crystal, symmetry, system, method, mean distance to the nearest neighbour [Å], distance between the film's outermost nuclei [Å], shortest distance between two atoms [Å]
Al2CO, I-42d, "(110) surface, 4.7 Å film", HSE06, 1.830, 3.481, 1.751
(101̄0) trigonal Mg-Pt-Ag compound Mg₆PtAg₂ surface, P3̄m1, film 4.1 angstroms in thickness, r2SCAN, 2.690, 2.838, 2.662
(101̄0) rhombohedral Ba-Pt-Cu-Zn compound Ba₂PtCuZn₆ surface, R3̄m, film 7.6 angstroms in thickness, r2SCAN, 2.612, 6.885, 2.397
trigonal potassium sodium copper telluride (KNaCu₂Te₂), P3̄m1, "(112̄0) slab, film 6.6 angstroms in thickness", r2SCAN, 2.709, 5.001, 2.434